Computed values

Within SevenNet-0 (machine-learned potential), pyrochlore Y₂Hf₂O₇ (+2% uniaxial strain along [001], other dimensions held) is found to have an energy relative to the unstrained cell of 4.951 meV/atom and a uniaxial stress, positive in tension of 5.946 GPa. Within PET-OMAD-S (machine-learned potential), spinel Y₂CdS₄ in Fd3̄m (+1% biaxial strain in the (001) plane) is found to have a volume of 24.8 Å³/atom. TaInS2 in P-6m2 (+1.5% uniaxial strain along [1-100], other dimensions held) was studied in GGA-PBEsol, where its mean distance to the nearest neighbour equals 2.540 Å, its shortest distance from In to its first shell of neighbours equals 2.800 Å and its longest distance from In to its first shell of neighbours equals 2.800 Å. Within HSE, an isolated sheet of HgGeS₂ (remark: doubtful) is found to have an ionization potential of 6.26 eV. CrTaC₂ in R3̄m (spins ferromagnetic) was studied in GGA-PBE, where its density of states within about 0.4 eV of the Fermi level equals 0.520 states/eV per atom, its spin polarisation near the Fermi level equals 33.46 % and its largest spin moment on one atom equals 1.819 μB. LaAuAl in P6₃/mmc was studied in SevenNet-l3i5 (machine-learned potential) (remark: without LO-TO splitting), where its highest zone-center phonon equals 227 cm-1. Within GGA-PBEsol, HfWC2 in R-3m is found to have a density of states within about 0.2 eV of the Fermi level of 0.283 states/eV per atom and a mean Fermi velocity of 6.036 10⁵ m/s. B2 MnPd in Pm-3m was studied in GGA-PBEsol (remark: not the ground state), where its magnetic moment equals 2.24 μB/atom. BaMgFeH6 in F-43m was studied in HSE, where its calculated smallest direct gap equals 3.113 eV. W₂Mo₂Se₇Te in Pm (+1% biaxial strain in the (001) plane) was studied in PBE+D3(BJ), where its lattice constant a equals 5.779 Å, its lattice constant b equals 3.340 Å, its lattice constant c equals 12.87 Å, its density equals 8.290 g/cm³, its mean distance to the nearest neighbour equals 2.554 Å and its shortest distance from Mo to its first shell of neighbours equals 2.536 Å. Within GGA-PBEsol, Y2MgSe4 in Fd-3m is found to have a calculated smallest direct gap of 1.218 eV. Co₃Pt₂Cu₂ in I4/mmm was studied in PET-OMat-S (machine-learned potential), where its bulk modulus equals 187 GPa. Ga₃Al in I4/mmm (at 16 GPa) was studied in LDA (remark: without LO-TO splitting), where its highest zone-center phonon equals 279 cm-1. Ta₅NbC₆ in Pmmm was studied in GGA-PBEsol, where its formation energy equals -0.68 eV/atom. Within LDA, SnSi₄C₅ in R3m (+2% biaxial strain in the (10-10) plane) is found to have a lattice constant c of 39.73 Å, a density of 4.164 g/cm³, a mean distance to the nearest neighbour of 1.915 Å, a shortest distance from Sn to its first shell of neighbours of 2.060 Å, a longest distance from Sn to its first shell of neighbours of 2.223 Å and a strain normal to the (10-10) plane of -0.777 %. PbCdSe₂ in P3m1 was studied in GGA-PBEsol (remark: doubtful), where its electron effective mass equals 0.25 m_e.